bare Mo(110) surface, inhibitor layer of 1-hexyne (bound by BuCCH → C6H9* + ½ H2), 1.54 nm² cell, 0.7 molecules per nm² / r2SCAN+rVV10 / E_vac − EF 4.28 eV
TiN (titanium(III) nitride) (Fm3̄m), freestanding (100) thin film (t = 2.33 nm), 11 atomic layers / r²SCAN (remark: this method missed its lab check on elements' work functions) / electron work function 2.80 eV
NbAs (I41md), free-standing 1.13 nm thick (112) film, 10 atomic layers, unlike faces with the top one Nb-terminated / r²SCAN (remark: this method missed its lab check on elements' work functions; magnetic here, unlike the bulk, perhaps spuriously) / mean work function φ (upper and lower surfaces) 4.16 eV
an adlayer of Cp on Ru(10-15), 1.69 nm² cell / rev-vdW-DF2 / work function at a coverage of 0.6 per nm² 4.48 eV / mean Bader charge per adsorbate at 0.6 per nm² -0.35 e / work function at a coverage of 1.2 per nm² 4.20 eV / mean Bader charge per adsorbate at 1.2 per nm² -0.33 e / work function at a coverage of 1.8 per nm² 3.99 eV / mean Bader charge per adsorbate at 1.8 per nm² -0.37 e
CoSi (cobalt monosilicide) (P2₁3), freestanding (100) thin film (t = 0.22 nm), 4 atomic layers, both faces Co/Si-terminated and cut 0.87 Å above the next Co/Si layer / RPBE on rescaled r2SCAN geometries (remark: this method missed its lab check on elements' work functions; the relaxation wasn't fully converged) / electron work function 4.79 eV
single Ag atom on suspended pristine graphene, 4% biaxial tension applied, where it lands, in a periodic sheet of 72 atoms / r2SCAN+rVV10 / work function on the adatom side of the sheet 4.43 eV
MoSi₂ (moly disilicide) (I4/mmm), free-standing [100] nanowire (d = 1.06 nm), 21 atoms per repeat, as Mo7Si14 / r²SCAN (remark: this method missed its lab check on elements' work functions; magnetic here, unlike the bulk, perhaps spuriously) / electron work function 4.73 eV
pseudomorphic ruthenium on nickel (100), 1 monolayer / r2SCAN+rVV10 / E_vac − EF 5.35 eV / d_min(first layer–Ni_sub) 2.57 Å / net atomic charge from Bader analysis, per first-layer atom -0.05 e / abs(ms) per atom in the topmost layer, Hirshfeld partitioning 0.06 μB / top-layer d-band center, εd − EF -1.87 eV